First-principles data

Calculations on the etch step (*Si)2(*SiH)SiCl + Cl2(g) → (*Si)2SiCl2 + *SiHCl (Cl2 breaking the Si-Si dimer bond) on Si(100)-(2×1), with one H on each dimer atom (1.18 nm² cell) with r2SCAN+rVV10 (remark: this method missed its lab check on barriers; a lower path may exist) yield an activation barrier relative to the adsorbed state of 0.39 eV, an E_TS relative to the separated reactants of 0.12 eV, a reverse activation barrier, E_a,rev of 3.53 eV and an overall barrier (largest rise from any state to a later one) of 0.39 eV.
With RPBE//r2SCAN+rVV10, we obtain for the reaction O-H* + SiH3(NMe2) → O-SiH3* + HNMe2 (first ligand exchange) on α-cristobalite SiO2(101) at a hydroxyl coverage of 4.9 nm⁻² (one OH per silanol Si) (1.63 nm² cell) (remark: r2SCAN+rVV10 missed its lab check on barriers) an energy barrier relative to the adsorbed reactants of 0.54 eV, an energy of the transition state with respect to the infinitely separated reactants of 0.39 eV, an E_a,rev (from adsorbed products) of 0.80 eV and an overall barrier E_b (biggest climb from any state to a downstream state, up to and including desorption) of 0.54 eV.
With rev-vdW-DF2//r2SCAN+rVV10, we obtain for the reaction OH* + BuSH → SBu* + H2O (BuSH = butanethiol) on β-phase Si3N4(0001) covered by 6.0 OH and 6.0 NH per nm² (1.50 nm² cell) (remark: r2SCAN+rVV10 missed its lab check on barriers; the slab has a lower form) an activation energy from the adsorbed state of 2.31 eV and an apparent activation energy relative to the separated reactants of 1.77 eV.
Calculations on the reaction PH3(g) + H* → PH2* + H2(g) (exchange with a surface group; the two bonds swap partners) at a surface Si atom on H-covered Si(001)-2×1, with one Ge atom just under the site (2.36 nm² cell) with ωB97M-V//r2SCAN+rVV10 (remark: not checked against measurements) yield an activation barrier relative to the adsorbed state of 2.57 eV, a TS energy vs. separated reactants of 2.29 eV, an activation energy of the reverse reaction starting from the adsorbed products of 2.54 eV and a max(E_j − E_i) over all states i and later states j of the reaction path, including the desorbed state of 2.57 eV.